First-principles data

Task: estimate the MS-B86bl result for Al4MnPd5 (space group P4/mmm) (remark: not the ground state; doubtful: it includes the strain energy of another functional's geometry).
Answer: formation enthalpy -0.87 eV atom⁻¹

Task: estimate the DFT-LDA result for Ag2Sb2MnS6 (space group C2/m, no. 12) (remark: doubtful: it includes the strain energy of another functional's geometry).
Answer: formation enthalpy -0.25 eV atom⁻¹

Task: estimate the r²SCAN+D3(BJ) result for SrHg4Ge3 (strontium mercury germanide) (space group P4/mmm, no. 123).
Answer: formation enthalpy -0.10 eV atom⁻¹

Task: estimate the LAK result for KCuGaF6 (space group C2) (remark: doubtful: it includes the strain energy of another functional's geometry).
Answer: formation enthalpy -2.76 eV atom⁻¹

Q: What does DFT-LDA give for PbGe2SeTe2 (space group Cm, no. 8) (remark: doubtful: it includes the strain energy of another functional's geometry)?
A: The formation enthalpy is -0.23 eV atom⁻¹.

Task: estimate the DFT (PBEsol) result for VLuNO (space group P4/mmm, no. 123).
Answer: formation enthalpy -1.86 eV atom⁻¹

Task: estimate the HSE06 hybrid DFT result for AlPTe2Se2 (space group P1, no. 1).
Answer: formation enthalpy -0.29 eV atom⁻¹

Q: What does HSE06 hybrid DFT give for CaPdAl6 intermetallic (space group P4/mmm, no. 123) (remark: doubtful: it includes the strain energy of another functional's geometry)?
A: The formation enthalpy is -0.45 eV atom⁻¹.

Task: estimate the r²SCAN+D4 result for La4In5O13 (lanthanum indium oxide) (space group Pbam, no. 55).
Answer: formation enthalpy -2.64 eV atom⁻¹

Task: estimate the BLYP result for RuNi3Co2 intermetallic (space group P3m1, no. 156) (remark: doubtful: it includes the strain energy of another functional's geometry).
Answer: formation enthalpy 0.15 eV atom⁻¹

Task: estimate the OFR2 result for ZrRhGa intermetallic (space group P6_3/mmc, no. 194).
Answer: formation enthalpy -0.78 eV atom⁻¹

Task: estimate the HSE06 hybrid DFT result for Y3PtZn2 intermetallic (space group P-3m1, no. 164) (remark: doubtful: it includes the strain energy of another functional's geometry).
Answer: formation enthalpy -0.74 eV atom⁻¹

Q: What does rev-vdW-DF2 give for pyrite-type MnTe2 (space group Pa-3)?
A: The formation enthalpy is -0.09 eV atom⁻¹.
Experimentally, it has a formation enthalpy of -125.6 kJ/mol.

Q: What does rev-vdW-DF2 give for ZrOTe (space group P63mc)?
A: The formation enthalpy is -2.07 eV atom⁻¹.

Q: What does HSE06 hybrid DFT give for MgBe2BaB2O6F2 (space group P-3, no. 147)?
A: The formation enthalpy is -3.08 eV atom⁻¹.

Q: What does HSE06 hybrid DFT give for ScVSb (space group I4/mmm)?
A: The formation enthalpy is -0.65 eV atom⁻¹.

Task: estimate the MACE-MPA-0 (machine-learned potential) result for Ru8Si (ruthenium silicide) (space group I4/mmm, no. 139).
Answer: formation enthalpy 0.01 eV atom⁻¹

Task: estimate the PET-OMAD-S+D3(BJ) (machine-learned potential) result for AlInCu2S2Se2 (space group P1, no. 1).
Answer: formation enthalpy -0.57 eV atom⁻¹

Task: estimate the vdW-DF-C09 result for Hg6Se5Te (space group P-3m1, no. 164) (remark: doubtful: it includes the strain energy of another functional's geometry).
Answer: formation enthalpy -0.23 eV atom⁻¹

Task: estimate the DFT-LDA result for Cd5ZnS4Te2 (space group P3m1).
Answer: formation enthalpy -0.54 eV atom⁻¹

Task: estimate the rev-vdW-DF2 result for Sc2Ge2O5 (space group P-3m1, no. 164).
Answer: formation enthalpy -2.34 eV atom⁻¹

Task: estimate the r²SCAN+D3(BJ) result for C2H9N4O4Sb (space group Cc, no. 9).
Answer: formation enthalpy -0.66 eV atom⁻¹

Q: What does mBEEF give for NiGaSe2 (nickel gallium selenide) (space group P-4m2, no. 115)?
A: The formation enthalpy is -0.34 eV atom⁻¹.

Q: What does r²SCAN+rVV10 give for NbInF3 (niobium indium fluoride) (space group Pm-3m, no. 221) (remark: doubtful: it includes the strain energy of another functional's geometry)?
A: The formation enthalpy is -1.88 eV atom⁻¹.